DFT results

Compound, Symmetry, Case, Functional, Remark, Result
hafnium zirconate (HfZrO4), "Pc, No. 7", "Cu-for-Hf substitution (Cu_{Hf}), polar orthorhombic phase, Hf and Zr in alternate (001) planes, charge 0, spin 3/2, about C1 symmetry, nucleus: O with 1 Cu at 2.01 Å, 1 Hf at 2.04 Å and 1 Zr at 2.16 Å, 2.01 Å from the atom with the most spin", DD-PBE0 on HSE06 geometries, "a lower, rearranged state exists", a_iso(¹⁷O) -20.9 MHz; uniaxial hyperfine constant b of the oxygen-17 nucleus (A∥ = a + 2b) -9.28 MHz; ¹⁷O quadrupolar coupling constant CQ -4.34 MHz; ∫(ρ↑ − ρ↓) dV over the atom's Voronoi cell 0.209 electrons
amorphous In-Zn mixed oxide with a molar In-to-Zn ratio of 1:2, -, "In atom (with a share of the trapped electrons; neighbours O at 2.24, 2.32, 2.48 and 2.54 Å; H at 2.06 Å; nearest metal In at 2.82 Å; 2.06 Å from the defect) at an O vacancy holding one H (charge -1; as H on metal; the missing O was bonded to 1 In and 2 Zn; nearest metals Zn at 1.8 Å, Zn at 2.0 Å, In at 2.2 Å, In at 3.2 Å and Zn at 3.3 Å)", HSE06 ΔSCF on r2SCAN geometries, "not checked against measurements; a learned potential made the glass; it may ionize in a larger cell; metals trap two of the electrons, and in HSE06 such forms are almost never as stable as charge +1; without the cell's charged background, about 0.2 eV higher per unit of positive charge", In 3d BE shift vs. mean In BE of the defect-free film -0.08 eV
NH3 adsorbed on GaN(0001) with 3/4 ML F (three F per four top Ga atoms), -, "coverage 0.95 per nm², intact", r2SCAN+rVV10, the slab has an unscreened polarization field; a bond of the surface opens, deformation energy of the substrate 0.80 eV; adsorbate deformation energy 0.02 eV; adsorbate-surface interaction energy E_int at the adsorbed geometry -3.38 eV; non-local van der Waals contribution to the adsorption energy -0.13 eV; adsorption-induced change in zero-point energy 0.15 eV; highest harmonic wavenumber of the adsorbate 3521 cm⁻¹
bare Ru(0001), -, "C atom (in CH3; bonded to 3 H, and to 3 Ru of the surface) of reacted SiMe3F (split into C2H6FSi (on Ru) and CH3 (on Ru)), coverage 0.99 per nm²", PBEsol ΔSCF on r2SCAN+rVV10 geometries, not checked against measurements; other products may be lower, "core-level C 1s binding-energy shift (relative to C bonded to 3 H and Si in gaseous SiMe3F, after adding the adsorbate-free surface's work function) -0.35 eV"
single Ga atom on freestanding pristine hexagonal bilayer SiO2, -, "where it lands, in a periodic sheet of 84 atoms", r2SCAN+rVV10, -, highest occupied molecular orbital (HOMO) energy with respect to the vacuum on the atom's side of the sheet -3.27 eV; LUMO energy relative to the vacuum level on the atom's side -2.44 eV
clean W(110), -, "reaction [C9H15N2]* + Hf(NMe2)4 → NMe2* + [C9H15N2]Hf(NMe2)3* (Hf(NMe2)4 = tetrakis(dimethylamido)hafnium) at a full inhibitor layer of 1,3-diisopropylimidazol-2-ylidene (bound by IiPr → C9H15N2* + ½ H2; 1.3 per nm²), 1.48 nm² cell", r2SCAN+rVV10, "not checked against measurements; from a constrained structure, not a true saddle", transition-state energy relative to the separated reactants 1.96 eV; barrier height measured from the adsorbed state 3.07 eV
gas-phase reaction LaHCl2 → LaCl2 + H, -, -, ωB97M(2)//PBE0-D3(BJ), not checked against measurements, bond-breaking enthalpy at 298 K 284.6 kJ mol⁻¹
conversion of cyclic BBB to open-chain BBB (both adsorbed) on Rh(211), -, -, harmonic transition-state theory on RPBE//rev-vdW-DF2, "the saddle has no imaginary mode on a rigid slab; the barrier may be too low, as DFT didn't follow the whole path", lg(k_fwd/s⁻¹) at 200 °C 12.5; lg(k_fwd/s⁻¹) at 300 °C 12.6; lg(k_fwd/s⁻¹) at 400 °C 12.7
SbH2⁺ formation via neutral loss of SH from SbH2(SH)⁺ in the gas phase, -, -, ωB97M-V//ωB97X-D3(BJ), not checked against measurements, dissociation energy at 0 K 2.16 eV
amorphous InGaZnO_x (In/Ga/Zn molar ratio 1/3/2), -, "O atom (bonded to 1 Ga and 3 Zn; 3.46 Å from the defect) at interstitial H (charge -1; as a hydroxyl; nearest metals Ga at 2.4 Å, Zn at 2.6 Å, In at 2.9 Å, Zn at 3.0 Å and Zn at 3.0 Å)", r2SCAN meta-GGA, "such values missed their lab check; a learned potential made the glass; metals trap two of the electrons, and in HSE06 such forms are almost never as stable as charge +1; includes a lasting rearrangement of the glass", ¹⁷O quadrupolar coupling constant C_Q 2.28 MHz; quadrupolar asymmetry parameter ηQ 0.63
SiClBr + O⁺ + 2e⁻ channel in the electron ionization of gas-phase SiOClBr, -, -, B2GP-PLYP-D3(BJ)//ωB97X-D3(BJ), not checked against measurements, thermochemical threshold at 0 K 19.11 eV
*AlH(CH3)Br → *Al(CH3)Br + *H on Al3Ti(110) (Al-terminated), -, -, rev-vdW-DF2, this method puts whole depositions too far uphill, reaction energy with each species adsorbed separately -0.01 eV
NH2* on Al/Ni-terminated NiAl(110), -, -, rev-vdW-DF2, -, q_ads (Bader) -0.85 e; adsorption-induced work function shift Δφ for a surface area of 0.94 nm² per adsorbate -0.50 eV; highest harmonic vibrational frequency of the adsorbate 3376 cm⁻¹
the gas-phase reaction [ZnH(NEt2)]2 → 2 ZnH(NEt2), -, -, CCSD(T)//PBE0-D3(BJ), not checked against measurements, dissociation enthalpy at 298 K 153.5 kJ mol⁻¹
single substitutional Mg impurity in the surface plane of Cu(111), -, -, rev-vdW-DF2, -, vertical offset of Mg above the highest atoms of the clean substrate 0.55 Å; distance of Mg from the ideal lattice position 0.55 Å; shortest Mg–Cu distance 2.64 Å; Bader effective charge of Mg 1.36 e; greatest distance moved by a host atom 0.04 Å
wet-etch step in which H3PO4 in water breaks the B-N bond of the SiBN cluster model B(OH)2-NHSiH3, -, "3 further explicit waters, etchant at 1 mol/L, associative path", ωB97M-V/SMD//B3LYP-D4, this method missed its lab check, "Gibbs free energy barrier at 25 °C (largest rise from the reactants or any preceding minimum) 51.9 kJ mol⁻¹; log10 of the per-bond transition state theory rate in s⁻¹ at 25 °C in 1 M etchant 3.7; common logarithm of the per-bond second-order rate constant k2 in L mol⁻¹ s⁻¹ (Eyring theory, 25 °C, infinite dilution) 3.7"